DFT results

Task: estimate the hybrid DFT (HSE06) result for orthorhombic ordered In0.75Ga0.25Sb0.25P0.75 in Amm2 (remark: doubtful: it includes the strain energy of another functional's geometry).
Answer: mixing energy relative to In3GaSb4 and In3GaP4 in the Amm2 structure 15.65 meV atom⁻¹